formula  symmetry  case  functional  remark  result
TiV2Si2C5  R3m  -  GGA-PBE  -  volume 11.4 Å³ per atom
TaSnS4  -  freestanding sheet  LDA  -  density of states within about 0.2 eV of the Fermi level 0.412 states/eV per atom
PtFe3Mn4O12  P-1  -  PBE+U  -  largest spin moment on one atom 4.660 μB
CoCuZn4Hg4  Cmm2  uniaxial strain ε = -2.4% along [100]  SevenNet-0 (machine-learned potential)  -  energy relative to the unstrained cell 2.209 meV/atom; uniaxial stress, positive in tension -1.445 GPa
NaGe2N3  Cmc2_1  -  GGA-PBE  -  lowest optical phonon at the zone centre (negative if imaginary) 147.3 cm⁻¹; mean electronic relative permittivity 5.177; long-wavelength refractive index (mean over directions) 2.275
Cu2CdSiSe4  I-4  -  PET-MAD-S 1.6 (machine-learned potential)  -  bulk modulus 63 GPa
HfSnO4  Cmmm  -  HSE  -  computed band gap 3.78 eV
Cs2ZnS2O6  R-3m  -  GGA-PBEsol  -  density 4.498 g/cm³; mean distance to the nearest neighbour 1.875 Å; lattice constant a 5.410 Å; lattice constant c 21.47 Å; mean distance from the Zn site to its 6 nearest neighbours 2.158 Å
Sn2Pb3Si3  R3m  +1% (0001) biaxial strain  GGA-PBEsol  -  density of states within about 0.2 eV of the Fermi level 0.127 states/eV per atom; energy relative to the unstrained cell 1.877 meV/atom; mean in-plane stress, positive in tension 0.866 GPa
MnNbO3  R3c  -  PBE+U  -  volume 12.1 Å³ per atom
WSiC2  P3m1  -  r²SCAN  -  lowest optical phonon at the zone centre (negative if imaginary) 159.2 cm⁻¹
GaAlO3  R3c  -  r²SCAN+D4  doubtful: it includes the strain energy of another functional's geometry  energy relative to the R3 structure -4.89 meV/atom
Cu6AlGa  Pmm2  -  PET-OMAD-S (machine-learned potential)  -  lowest optical phonon at the zone centre (negative if imaginary) 107.8 cm⁻¹
TaMo2CuAl7  Cm  -  GGA-PBE  -  density of states within about 0.4 eV of the Fermi level 0.418 states/eV per atom
La2Cl3I3  Amm2  uniaxially strained by +1.5% along [100], zero transverse strain  PBE+D3(BJ)  without LO-TO splitting  highest zone-center phonon frequency 212 cm⁻¹
W4Ta  R-3m  -  GGA-PBEsol  -  density 18.99 g/cm³; mean distance to the nearest neighbour 2.736 Å; lattice constant a 4.490 Å; lattice constant c 13.77 Å; mean distance from the Ta site to its 8 nearest neighbours 2.760 Å
Mn6FeNi7  P4/mmm  -4.5% (001) biaxial strain  GGA-PBE  doubtful  energy relative to the unstrained cell -1.463 meV/atom
PbSnO2  P4mm  +2.4% (001) biaxial strain  HSE06@PBE  -  computed smallest direct gap 2.436 eV
GeSb2Se4  -  sheet  GGA-PBE  -  lowest optical phonon at the zone centre (negative if imaginary) 23.45 cm⁻¹
Al5PAs3Sb  Imm2  +2.4% (001) biaxial strain  GFN1-xTB (tight binding)  -  volume 22.6 Å³ per atom
ZrTi2PtSi4  Pm  uniaxial strain ε = +3% along [010]  GGA-PBE  -  volume 15.7 Å³ per atom
NbSiC2  P6_3mc  -  SevenNet-l3i5 (machine-learned potential)  -  volume 12.4 Å³ per atom
Ta3Nb2C5  R-3m  -0.5% biaxial strain in the (0001) plane  r²SCAN  -  volume 11.2 Å³ per atom
FePt2Co  P4/mmm  -  LDA  -  net magnetic moment 1.37 μB per atom